First-principles data

monoclinic C2Cl3N (P21/c) (under an applied pressure of 1.5 GPa) was studied in r2SCAN+D3(BJ)+SOC, where its calculated smallest direct gap equals 4.596 eV.